DFT-r2SCAN run on potassium metaarsenate (KAsO3) [P-1] finished: electronic dielectric constant = 2.41, min. optical phonon freq. = 36 cm-1, highest Γ-point phonon frequency including LO–TO splitting = 992 cm-1, dielectric factor 1/ε∞ − 1/ε0 in the Fröhlich coupling = 0.245
Meep, on r2SCAN run on Np2NiIr3 [R-3m] finished: dense L/S contrast of the mask = 93.4 %, mask's best-focus shift between two pitches = 9.5 nm
DFT-HSE06 run on Cd2ZnSe2S [Cmc21] finished: calculated VBM–CBM gap = 2.03 eV
DFT-r2SCAN run on ZnTi4N3 [P63/mmc] finished: bulk modulus K = 201 GPa
r2SCAN+rVV10 run on CuSbS3 [Cc] finished: bulk modulus K = 29 GPa
DFT-r2SCAN run on Zr2TaC2 [R-3m] finished: magnetic moment = 0.17 μB/atom
phonons alone in r2SCAN, at 300 K run on La3Zn4Ge4 [Immm] finished: conduction-electron mean free path at room temperature calculated with r2SCAN plus any correction for spin-orbit interaction = 4.2 nm, phonon contribution to the electrical resistivity at room temperature at the r2SCAN level, with any spin-orbit coupling (SOC) correction included = 74.90 uOhm cm
DFT-HSE06 run on mercury peroxide (HgO2) [Pbca] finished: E_form = 0.12 eV/atom
DFT-r2SCAN run on Ti5Nb3 [P4/mmm], (110) surface finished: workfunction = 4.34 eV
Boltzmann equation in r2SCAN+rVV10 run on Ag2TeS3 [Cc] finished: average relative linewidth ⟨Γ/ω⟩ at room temperature from the r2SCAN phonon Boltzmann equation = 8.45 %
r2SCAN+rVV10 run on Zn2NI [Pnma] finished: magnetic moment = 0.00 μB/atom
DFT-r2SCAN run on Zr2CuGe4 [Cmcm] finished: cell volume per atom = 17.2 Å³/atom
Meep, on r2SCAN run on La2Fe2Ni15 [R-3m] finished: dense L/S contrast of the mask = 93.2 %, mask's best-focus shift between two pitches = 13.1 nm
Meep, on r2SCAN with the gap of HSE06 run on PbMg2O4 [Pbam] finished: ER of the wire-grid polarizer (WGP) at 193 nm = 13.8 dB, WGP transmittance at 193 nm = 45 %
DFT-r2SCAN run on GdCdSn [P63/mmc], (11-28) surface finished: workfunction = 4.00 eV
Boltzmann equation in PET-MAD, on a structure that the potential relaxed and DFT didn't run on Mg2SnSiN4 [I-42m], temperature: 300 finished: average lattice thermal conductivity at room temperature from the Boltzmann transport equation with a machine-learned potential = 49.82 W m⁻¹ K⁻¹, lattice thermal conductivity along the most conductive direction at room temperature from the Boltzmann transport equation with a machine-learned potential = 53.59 W m⁻¹ K⁻¹, lowest directional lattice thermal conductivity at room temperature from the Boltzmann transport equation with a machine-learning interatomic potential = 42.29 W m⁻¹ K⁻¹, MLIP-based Boltzmann-transport lattice thermal conductivity anisotropy (highest/lowest direction) at room temperature = 1.27, orientation-averaged phonon thermal conductivity at room temperature excluding phonon-isotope scattering (BTE with MLIP force constants) = 55.96 W m⁻¹ K⁻¹, average phonon linewidth as a percentage of frequency at room temperature from a BTE calculation with a machine learning potential (MLP) = 0.34 %